Calculated properties

Q: What does r2SCAN+rVV10 give for K2RhBr5 [Cmcm]?
A: The mean Bader charge (K) is 0.86 e, the mean Bader charge (Rh) is 0.71 e and the mean Bader charge (Br) is -0.48 e.

Task: estimate the r2SCAN+rVV10 result for Fr6I5Br [C2/m, No. 12].
Answer: mean Bader charge (Fr) 0.82 e, mean Bader charge (I) -0.82 e and mean Bader charge (Br) -0.85 e

Task: estimate the r2SCAN+U result for Ce2ICl5 [Pm, No. 6].
Answer: mean Bader charge (Ce) 2.08 e, mean Bader charge (I) -0.56 e and mean Bader charge (Cl) -0.72 e

Q: What does r2SCAN meta-GGA give for Au4SnSb [C2/m, No. 12]?
A: The mean Bader charge (Au) is -0.39 e, the mean Bader charge (Sn) is 0.85 e and the mean Bader charge (Sb) is 0.71 e.

Q: What does r2SCAN+rVV10 give for LaIn3Se6 [P21/m, No. 11]?
A: The mean Bader charge (La) is 1.82 e, the mean Bader charge (In) is 1.24 e and the mean Bader charge (Se) is -0.92 e.

Q: What does r2SCAN meta-GGA give for ZrNi2Pd [P4/mmm]?
A: The mean Bader charge (Zr) is 1.67 e, the mean Bader charge (Ni) is -0.43 e and the mean Bader charge (Pd) is -0.81 e.

Q: What does r2SCAN meta-GGA give for TaIr2Ge2 [Pnnm, No. 58]?
A: The mean Bader charge (Ta) is 1.39 e, the mean Bader charge (Ir) is -1.01 e and the mean Bader charge (Ge) is 0.32 e.

Q: What does r2SCAN+rVV10 give for LiCeIBr4 [C2/m]?
A: The mean Bader charge (Li) is 0.91 e, the mean Bader charge (Ce) is 2.00 e, the mean Bader charge (I) is -0.43 e and the mean Bader charge (Br) is -0.62 e.

Q: What does r2SCAN meta-GGA give for SrSnTeO6 [P-31c]?
A: The mean Bader charge (Sr) is 1.72 e, the mean Bader charge (Sn) is 2.57 e, the mean Bader charge (Te) is 3.41 e and the mean Bader charge (O) is -1.28 e.

Task: estimate the r2SCAN meta-GGA result for MgPt2Al2 [Pmmn, No. 59].
Answer: mean Bader charge (Mg) 1.61 e, mean Bader charge (Pt) -2.71 e and mean Bader charge (Al) 1.91 e

Q: What does r2SCAN meta-GGA give for ScTi2ZnC [P4/mmm, No. 123]?
A: The mean Bader charge (Sc) is 1.54 e, the mean Bader charge (Ti) is 1.28 e, the mean Bader charge (Zn) is -1.74 e and the mean Bader charge (C) is -2.37 e.

Q: What does r2SCAN meta-GGA give for MoPd3 [R-3m]?
A: The mean Bader charge (Mo) is 0.58 e and the mean Bader charge (Pd) is -0.19 e.

Task: estimate the r2SCAN+U result for Ba2Fe6O11 [Pnnm, No. 58].
Answer: mean Bader charge (Ba) 1.64 e, mean Bader charge (Fe) 1.83 e and mean Bader charge (O) -1.29 e

Task: estimate the r2SCAN meta-GGA result for Sr3Lu4O9 [R3, No. 146].
Answer: mean Bader charge (Sr) 1.58 e, mean Bader charge (Lu) 2.14 e and mean Bader charge (O) -1.48 e

Task: estimate the r2SCAN meta-GGA result for Ti10BSb6 [P-31m, No. 162].
Answer: mean Bader charge (Ti) 1.12 e, mean Bader charge (B) -1.90 e and mean Bader charge (Sb) -1.56 e

Q: What does r2SCAN+rVV10 give for Y6InAs2Te3 [C2/m, No. 12]?
A: The mean Bader charge (Y) is 1.71 e, the mean Bader charge (In) is -1.94 e, the mean Bader charge (As) is -1.97 e and the mean Bader charge (Te) is -1.45 e.

Q: What does r2SCAN meta-GGA give for Y7Ni3 [P63mc, No. 186]?
A: The mean Bader charge (Y) is 1.02 e and the mean Bader charge (Ni) is -2.39 e.

Task: estimate the r2SCAN meta-GGA result for Zr2Ag3 [P4/nmm].
Answer: mean Bader charge (Zr) 1.19 e and mean Bader charge (Ag) -0.76 e

Task: estimate the r2SCAN+rVV10 result for Cs2TlTa6Cl18 [R-3, No. 148].
Answer: mean Bader charge (Cs) 0.88 e, mean Bader charge (Tl) 0.77 e, mean Bader charge (Ta) 1.50 e and mean Bader charge (Cl) -0.64 e

Q: What does r2SCAN+rVV10 give for Y6AuTe3S2 [C2/m]?
A: The mean Bader charge (Y) is 1.72 e, the mean Bader charge (Au) is -2.58 e, the mean Bader charge (Te) is -1.47 e and the mean Bader charge (S) is -1.68 e.

Task: estimate the r2SCAN meta-GGA result for Pt8Al [I4/mmm].
Answer: mean Bader charge (Pt) -0.28 e and mean Bader charge (Al) 2.26 e

Q: What does r2SCAN meta-GGA give for Ba7H12At2 [P-6]?
A: The mean Bader charge (Ba) is 1.44 e, the mean Bader charge (H) is -0.72 e and the mean Bader charge (At) is -0.71 e.

Q: What does r2SCAN meta-GGA give for IrAsTe [P21/c, No. 14]?
A: The mean Bader charge (Ir) is -0.31 e, the mean Bader charge (As) is 0.12 e and the mean Bader charge (Te) is 0.19 e.

Task: estimate the r2SCAN+rVV10 result for C12H8CoN2O6 [C2/c].
Answer: mean Bader charge (N) -0.74 e, mean Bader charge (H) 0.14 e, mean Bader charge (Co) 1.43 e, mean Bader charge (C) 0.44 e and mean Bader charge (O) -1.05 e

Q: What does r2SCAN meta-GGA give for LaMn2Al9 [P6/mmm]?
A: The mean Bader charge (La) is 1.44 e, the mean Bader charge (Mn) is -4.50 e and the mean Bader charge (Al) is 0.84 e.

Task: estimate the r2SCAN+U result for Ho2NiB4O10 [P21/c, No. 14].
Answer: mean Bader charge (Ho) 2.25 e, mean Bader charge (Ni) 1.31 e, mean Bader charge (B) 2.43 e and mean Bader charge (O) -1.55 e

Task: estimate the r2SCAN+U result for Ca2PuO5 [C2/c, No. 15].
Answer: mean Bader charge (Ca) 1.61 e, mean Bader charge (Pu) 2.68 e and mean Bader charge (O) -1.18 e

Task: estimate the r2SCAN meta-GGA result for CaMgAuIn [C2/m, No. 12].
Answer: mean Bader charge (Ca) 1.37 e, mean Bader charge (Mg) 1.08 e, mean Bader charge (Au) -2.25 e and mean Bader charge (In) -0.20 e

Task: estimate the r2SCAN meta-GGA result for La2Cr2Ge2N [C2/m, No. 12].
Answer: mean Bader charge (La) 1.51 e, mean Bader charge (Cr) 0.62 e, mean Bader charge (Ge) -1.26 e and mean Bader charge (N) -1.74 e

Task: estimate the r2SCAN meta-GGA result for CsRu2As2 [I4/mmm].
Answer: mean Bader charge (Cs) 0.75 e, mean Bader charge (Ru) -0.05 e and mean Bader charge (As) -0.32 e

Task: estimate the r2SCAN meta-GGA result for NaTiSbO5 [C2/c].
Answer: mean Bader charge (Na) 0.90 e, mean Bader charge (Ti) 2.27 e, mean Bader charge (Sb) 3.15 e and mean Bader charge (O) -1.26 e

Q: What does r2SCAN meta-GGA give for La2Ag6Al3 [P-62m, No. 189]?
A: The mean Bader charge (La) is 1.47 e, the mean Bader charge (Ag) is -0.89 e and the mean Bader charge (Al) is 0.81 e.